Calculated properties

amorphous In-Ga-Zn oxide (In:Ga:Zn = 1:1:2), O atom (bonded to 2 Ga and 1 Zn; 2.88 Å from the defect) at interstitial H (charge -1; as a hydroxyl; nearest metals Zn at 2.4 Å, Zn at 2.5 Å, Zn at 2.6 Å, In at 2.8 Å and Zn at 3.1 Å)
functional: HSE06 on r²SCAN geometries
remark: such values missed their lab check; a learned potential made the glass; it may ionize in a larger cell; metals trap two of the electrons, and in HSE06 such forms are almost never as stable as charge +1
quadrupole coupling C_Q of ¹⁷O: 4.71 MHz